Calculated properties

Calculations on Ni3Fe2GeO8 (R3m) with r2SCAN+U yield an average volume per atom of 10 Å^3/atom.